First-principles data

Mn4TiHf (space group F-43m, cubic), vanadium substituting for Ti, 1 in every 4 substituted; r²SCAN (remark: doubtful); ΔE_sub 0.3 eV
MoTi4C5 (space group R-3m, rhombohedral), Sc_Ti (site 1 of 2), 1 in every 16 substituted; r²SCAN; ΔE_sub 1.0 eV
AlFeCrW (space group F-43m, cubic), Ge_Al, 1 in every 8 substituted; PET-OMat-S (machine-learned potential); ΔE_sub 0.5 eV
Al3Cu2Rh (space group P4/mmm, tetragonal), Pb_Al (next to 6 Al, 4 Cu and 4 Rh), 1 in every 12 substituted; r²SCAN; ΔE_sub 3.0 eV
Al2ScYN4 (space group R3m, rhombohedral), Pb_Y, 1 in every 4 substituted; optPBE-vdW (remark: doubtful: it includes the strain energy of another functional's geometry); ΔE_sub 6.1 eV
Pd4LaSe2 (space group P42/mnm, tetragonal), K_La, 1 in every 4 substituted; r²SCAN (remark: doubtful); ΔE_sub 2.6 eV
SnTa3 (space group Pm-3n, cubic), Si_Sn, 1 in every 8 substituted; optB88-vdW (remark: doubtful: it includes the strain energy of another functional's geometry); ΔE_sub -1.2 eV
V3Cr5 (space group Im-3m), Ni substituting for Cr (next to 8 Cr), 1 in 20; r²SCAN; ΔE_sub 0.5 eV
orthorhombic CuSrO2, Sc_Sr, 1 in every 8 substituted; HSE06 (remark: doubtful: it relaxed to a cell whose proportions differ from the given one's by over 8%); ΔE_sub -1.5 eV
elpasolite LaNaCs2Cl6 (space group Fm-3m, cubic), K_Na, 1 in every 4 substituted; MACE-MPA-0+D3(BJ) (machine-learned potential); ΔE_sub 0.2 eV
IrNb (space group Pmma, orthorhombic), Zn_Ir (site 1 of 2), 1 in every 12 substituted; HSE06; ΔE_sub 1.3 eV
Rb2ScAgF6 (space group I4/mmm), O substituting for F, 1 in 18; r²SCAN; ΔE_sub 3.4 eV